According to HSE, Ca2HfGeO6 (P21/c) has a net magnetization of 0.00 μB per atom. According to r²SCAN, Bi2 O11 S4 (Cc) has an enthalpy of formation of -1.32 eV/atom.